DFT results

Crystal	Space group	Method	Remark	E_form [eV per atom]
LuAlSi	I41md	DFT-HSE06	doubtful: it includes the strain energy of another functional's geometry	-0.54
rhombohedral hafnium niobium carbide (HfNb2C2)	No. 166	r2SCAN-L	doubtful: it includes the strain energy of another functional's geometry	-0.79
orthorhombic intermetallic Ta7NbPt2	No. 38	DFT-r2SCAN	-	-0.24
hexagonal Zr3NbC2N2	No. 187	rev-vdW-DF2	-	-1.35
monoclinic lead zinc tin selenide (Pb2ZnSnSe4)	No. 10	optPBE-vdW	-	-0.48
CrGa2	P6/mmm	SCAN	-	0.02
hexagonal yttrium nickel silicide (YNiSi)	No. 187	DFT-r2SCAN	doubtful: it relaxed to a cell whose proportions differ from the given one's by over 8%	-0.82
orthorhombic indium aluminum gallium antimonide (InAlGa2Sb4)	No. 38	PET-OMAD-S (machine-learned potential)	-	-0.10
CdBeZn2S4	R3m	DFT-HSE06	doubtful: it includes the strain energy of another functional's geometry	-0.90
MgAgAs-type TiPtGe	-	GAM	-	-0.42
monoclinic MgCdTeS	No. 6	TM	-	-0.72
triclinic RbCdYBrCl5	No. 1	DFT-HSE06	-	-2.00
hexagonal rubidium lithium sulfide (RbLiS)	No. 187	DFT-r2SCAN	-	-1.34
Hf3Ge3N8	R-3m	RPA@r2SCAN	-	-0.67
monoclinic Ag4HfTe3S	No. 8	DFT (LDA)	doubtful: it includes the strain energy of another functional's geometry	-0.27
tetragonal Cu3AsTe4	No. 121	DFT-r2SCAN	-	-0.07
orthorhombic zinc hafnium oxide (Zn2HfO4)	No. 65	DFT-HSE06	-	-2.34
orthorhombic intermetallic CaLaPd6Au4	No. 71	DFT-PBEsol	-	-0.52
rhombohedral palladium selenide (Pd3Se2)	No. 155	N12	-	-0.27
rhombohedral intermetallic Lu2RhNi3	No. 166	DFT (LDA)	doubtful: it includes the strain energy of another functional's geometry	-0.59
rhombohedral Pb3Cl3IBr2	No. 146	rVV10	-	-1.22
Zr5WC3	P3m1	DFT-HSE06	-	-0.57
Au5Cu	P-62m	DFT (LDA)	-	0.01
triclinic indium aluminum gallium sulfide (In2AlGaS4)	No. 1	PET-OMAD-S (machine-learned potential)	-	-0.65
tetragonal Ag2InBSe4	No. 82	DFT (LDA)	-	-0.20
cubic francium molybdenum gold iodide (Fr2MoAuI6)	No. 225	DFT-PBEsol	-	-0.77
tetragonal platinum antimonide (Pt4Sb)	No. 87	DFT (LDA)	-	-0.08
monoclinic cadmium tin zinc oxide (CdSn2ZnO4)	No. 6	DFT-HSE06	-	-1.18
rhombohedral beryllium zinc selenide (BeZn3Se4)	No. 160	PBEsol+D3(BJ)	doubtful: it includes the strain energy of another functional's geometry	-0.60
β-NaFeO2-type zinc germanium nitride	-	DFT-PBEsol	-	-0.30
Na2ThAu2Se4	C2/m	DFT-HSE06	doubtful: it includes the strain energy of another functional's geometry	-1.08
monoclinic Ag3NbS2Te2	No. 5	PET-OMat-S (machine-learned potential)	-	-0.28